Simulation summary

formula; space group; functional; bulk modulus K [GPa]
Y₂SeS₂; C2/c, #15; PET-OMat-S (machine-learned potential); 50
WMo₂Ti₃Ge₂Si; Amm2, #38; MACE-MPA-0 (machine-learned potential); 191
Sn₂Ca; Cmcm, #63; MACE-MPA-0 (machine-learned potential); 32
Li₄OI₂; I4/mmm, #139; SevenNet-0 (machine-learned potential); 9
BaAuIn; P-6m2; GGA-PBEsol; 42
Ti₃W₆Al₂Ta; Imm2, #44; GGA-PBEsol; 202
ZnMg₂N₂; C2/m, #12; GGA-PBEsol; 93
Cu₃K₃As₂; R3̄m, #166; PET-OMAD-S (machine-learned potential); 27